Computed values

Within HSE06, tetragonal Ca1 Ge1 Pd2 Si1 in #129 is found to have a mean density of states in a window of roughly ±0.4 eV centred on E_F of 0.413 states/eV per atom.
Within mBEEF, the (11-20) facet of rhombohedral Cl2 K1 Tl1 in #160 (10.8 Å thick film) is found to have an E_vac − E_CBM of 1.83 eV.
Pt incorporated on the Nb sublattice (Pt_Nb) (12-fold site) in tetragonal Nb5 Se4 in #87 (doped with 6.67% platinum) was studied in MS0, where its mean density of states in a window of roughly ±0.4 eV centred on E_F equals 0.499 states/eV per atom.
Within DD-RSH-CAM, the neutral O vacancy (V_O) (site 3 of 6) in monoclinic Al1 Ga1 Mg1 O4 in #8 (28-atom host supercell) is found to have a theoretical largest energy gap near the Fermi level of 4.875 eV and a theoretical E_gap (HOMO-LUMO) of 4.875 eV.